Computed values

At the MACE-MPA-0 (machine-learned potential) level, orthorhombic InGaN2 in Pmn2_1 (-2% [010] uniaxial strain) shows an E_strain of 3.137 meV per atom and a uniaxial stress (+ tensile, − compressive) of -3.583 GPa.
At the SevenNet-0 (machine-learned potential) level, tetragonal Zn4CdS5 in I-4m2 shows a K0 of 67 GPa.
According to RPBE, cubic CaTiO3 in Pm-3m (at 1.5 GPa) (remark: doubtful) has a hole effective mass (harmonic mean over directions) of 1.173 m0.
At the DFT (PBE) level, monoclinic BaNCSCl in P2_1/m (+1.5% [010] uniaxial strain) shows a longest Ba–X distance (X = first-shell neighbor) of 3.679 Å and an average lateral strain of -0.620 %.